{"formula": "tetragonal B2AsSb", "sg": "P-4m2", "xc": "DFT-PBEsol", "average nearest-neighbor distance [Å]": 2.137, "unit-cell edge length a [Å]": 3.529, "lattice parameter c [Å]": 5.013, "mean bond length between the B site and its 4 nearest neighbours [Å]": 2.166}
{"formula": "monoclinic YScTa2O8", "sg": "P2", "case": "(010) biaxial strain, ε∥ = +1.5%, ε⊥ = 0", "xc": "DFT-r2SCAN", "average nearest-neighbor distance [Å]": 1.983, "smallest first-neighbour distance of oxygen [Å]": 1.899, "longest O bond length in the first coordination shell [Å]": 2.359}
{"formula": "1T-hafnium diselenide", "case": "+1.2% shear, axes [11-20] and [0001]", "xc": "PBE+D3(BJ)", "average nearest-neighbor distance [Å]": 2.668, "smallest first-neighbour distance of selenium [Å]": 2.668, "longest Se bond length in the first coordination shell [Å]": 2.670}
{"formula": "hexagonal AgAuSc2O4", "sg": "P-6m2", "case": "lattice fixed to that of AgAuIn2O4", "xc": "DFT-PBEsol", "average nearest-neighbor distance [Å]": 2.110, "mean bond length between the Sc site and its 6 nearest neighbours [Å]": 2.157}
{"formula": "Ba2ZrSnO6", "sg": "Fm-3m", "case": "+1.2% shear strain between [001] and [110]", "xc": "DFT-r2SCAN", "average nearest-neighbor distance [Å]": 2.246, "smallest first-neighbour distance of barium [Å]": 2.932, "longest Ba bond length in the first coordination shell [Å]": 2.960}
{"formula": "cubic perovskite YAlO3", "sg": "Pm-3m", "case": "on the lattice of InAlO3", "xc": "DFT-PBE", "average nearest-neighbor distance [Å]": 2.013, "mean bond length between the Y site and its 12 nearest neighbours [Å]": 2.629}
{"formula": "monoclinic CaCrCl5", "sg": "C2/c", "case": "lattice fixed to that of CaTiCl5", "xc": "DFT-PBEsol", "average nearest-neighbor distance [Å]": 2.385, "mean bond length between the Cr site and its 6 nearest neighbours [Å]": 2.345}
{"formula": "monoclinic ordered Ga0.25Al0.75As", "sg": "P2/m", "case": "(100) biaxial strain, ε∥ = +2%, ε⊥ = 0", "xc": "DFT-PBE", "average nearest-neighbor distance [Å]": 2.679, "smallest first-neighbour distance of arsenic [Å]": 2.652, "longest As bond length in the first coordination shell [Å]": 2.757}
{"formula": "Zn4GeSiO8", "sg": "I-4", "case": "+4.5% uniaxial strain along [100], other dimensions held", "xc": "DFT-PBEsol", "average nearest-neighbor distance [Å]": 1.795, "smallest first-neighbour distance of germanium [Å]": 1.775, "longest Ge bond length in the first coordination shell [Å]": 1.776}
{"formula": "Ga2PSb", "sg": "P3m1", "case": "on the lattice of In2PSb", "xc": "DFT-PBEsol", "average nearest-neighbor distance [Å]": 2.596, "mean bond length between the Ga site and its 4 nearest neighbours [Å]": 2.688}
{"formula": "tetragonal ordered Ba0.5Sr0.5HfO3", "sg": "P4/mmm", "case": "+3% shear, axes [110] and [001]", "xc": "DFT-r2SCAN", "average nearest-neighbor distance [Å]": 2.225, "smallest first-neighbour distance of hafnium [Å]": 2.040, "longest Hf bond length in the first coordination shell [Å]": 2.095}
{"formula": "beta-tin monoselenide", "case": "+1.6% [001] uniaxial strain, lateral dimensions fixed", "xc": "rev-vdW-DF2", "average nearest-neighbor distance [Å]": 2.736, "smallest first-neighbour distance of tin [Å]": 2.736, "longest Sn bond length in the first coordination shell [Å]": 3.047}
{"formula": "TiTa2NbC4", "sg": "Cm", "case": "+3% biaxial strain in the (010) plane, other dimensions held", "xc": "DFT-PBEsol", "average nearest-neighbor distance [Å]": 2.231, "smallest first-neighbour distance of titanium [Å]": 2.223, "longest Ti bond length in the first coordination shell [Å]": 2.261}
{"formula": "YAg2", "sg": "I4/mmm", "case": "on the lattice of ScAg2", "xc": "DFT-PBE", "average nearest-neighbor distance [Å]": 2.907, "mean bond length between the Y site and its 10 nearest neighbours [Å]": 2.954}
{"formula": "CdZnSe2", "sg": "R3m", "case": "+4.5% biaxial strain in the (0001) plane, other dimensions held", "xc": "DFT-PBEsol", "average nearest-neighbor distance [Å]": 2.552, "smallest first-neighbour distance of zinc [Å]": 2.472, "longest Zn bond length in the first coordination shell [Å]": 2.596}
{"formula": "trigonal ordered InTe0.25Se0.375S0.375", "sg": "P3m1", "case": "+1.6% [1-100] uniaxial strain, lateral dimensions fixed", "xc": "PBE+D3(BJ)", "average nearest-neighbor distance [Å]": 2.670, "smallest first-neighbour distance of selenium [Å]": 2.671, "longest Se bond length in the first coordination shell [Å]": 2.682}